{"compound": "Sr3TiAl2O9", "space_group": "P-3m1, No. 164", "system": "neutral vacant strontium site (Va(Sr)) (site 2 of 2), 45-atom cell", "method": "r²SCAN+rVV10", "density of states within about 0.4 eV of the Fermi level [states/eV per atom]": 0.657}
{"compound": "Ta2Pd9Ni", "space_group": "P4/mmm", "system": "neutral Ni-on-Ta antisite, 48-atom cell", "method": "r²SCAN", "remark": "doubtful", "density of states within about 0.4 eV of the Fermi level [states/eV per atom]": 0.485, "net spin moment of the cell [μB]": 8.259}
{"compound": "Ca2Ni3As4", "space_group": "P4mm", "system": "Ge substituting for As (5-fold site), 1 in 16", "method": "HSE", "density of states within about 0.4 eV of the Fermi level [states/eV per atom]": 0.361}
{"compound": "CeTe2", "space_group": "P4/nmm, No. 129", "system": "neutral vacant tellurium site (Va(Te)) (8-fold site), 24-atom cell", "method": "GGA-PBEsol", "remark": "doubtful", "density of states within about 0.4 eV of the Fermi level [states/eV per atom]": 2.960, "net spin moment of the cell [μB]": 5.79}